formula, space group, theory, result
RbRa2Fe2F9, P1, r2SCAN+U, main component Vzz of the EFG tensor at Rb -0.84 ×10²¹ V/m²; Rb-site field-gradient asymmetry parameter 0.04; magnitude of the Rb quadrupole coupling constant 2.72 MHz; highest zero-field quadrupole resonance frequency of the Rb nuclei 1.36 MHz
C8H16O5Sn, C2/c, r2SCAN+rVV10, elastic stiffness C46 -5.0 GPa